Within BEEF-vdW, an atomically thin sheet of ZrSn2S4Se2 (C2/m) (layer number N = 1) is found to have an electron affinity of 5.77 eV. The (010) surface of CuNiSbS3 (P212121) (11.1 Å film) was studied in LDA, where its electron affinity equals 5.09 eV. Within PBEsol+D3(BJ), an atomically thin sheet of GaSBr (Pmn21) (layer number N = 1) is found to have an electron affinity of 4.27 eV. The (010) surface of HfSn2SiO8 (Immm) (9.8 Å film) was studied in LDA, where its electron affinity equals 5.80 eV. The (11-20) facet of Ga4BAs4Sb (R3m) (3.9 Å thick layer) was studied in HISS, where its electron affinity equals 3.64 eV. Within r2SCAN, the (010) facet of CsTlCu2Cl4 (I222) (4.0 Å thick layer) is found to have an electron affinity of 2.41 eV. Within r2SCAN+D3(BJ), an atomically thin sheet of BiSb3SeTe5 (Cm) (layer number N = 1) (remark: doubtful) is found to have an electron affinity of 4.17 eV. Within mBEEF, the (010) facet of scandium sesquiselenide (P21/m) (5.7 Å thick layer) is found to have an electron affinity of 4.32 eV. Within LAK, a neutral missing O atom (next to 1 Ge and 2 Pd) in a sheet of Pd2GeO6 (27-atom supercell) (remark: doubtful) is found to have an electron affinity of 6.44 eV. Within HISS, the (010) facet of stannous sulfide (P212121) (14.8 Å thick layer) is found to have an electron affinity of 3.72 eV. As measured, SnS (Pnma) has an electron affinity of 3.65 eV (single crystal, 300 K, XPS and IPES). Within r2SCAN, the (100) surface of InAl2As3 (Pmn21) (12.3 Å film) is found to have an electron affinity of 3.99 eV. Within HSE06, the (010) facet of GaAlTe3 (Cc) (18.9 Å thick layer) is found to have an electron affinity of 4.07 eV. An atomically thin sheet of Sn3Ge3S4Se8 was studied in WC, where its electron affinity equals 5.43 eV. The (11-20) surface of Sn2GeSe3 (P3m1) (8.2 Å film) was studied in r2SCAN, where its electron affinity equals 3.81 eV. Within HISS, the (110) facet of half-Heusler NaCdAs (18.4 Å thick layer) is found to have an electron affinity of 3.26 eV. An atomically thin sheet of GeBi2Se4 (R-3m) (layer number N = 1) was studied in LDA, where its electron affinity equals 5.12 eV.